compound	symmetry	method	bulk modulus B [GPa]
TaPt8	I4/mmm	DFT (r2SCAN)	274
hexagonal Tm3Mn3Ga2Si	P-62m, no. 189	DFT (r2SCAN)	81
tetragonal LiAg4F5	I4, no. 79	DFT (r2SCAN)	65
monoclinic Mg2Pd5	C2/m, no. 12	DFT (r2SCAN)	135
rhombohedral Fe6Zn	R-3m, no. 166	DFT (r2SCAN)	164
LiZrGa	P4/nmm	DFT (r2SCAN)	70
cubic In3AlSb4	P-43m, no. 215	r2SCAN+rVV10	19
cubic Ca6MoO8	Fm-3m, no. 225	r2SCAN+rVV10	115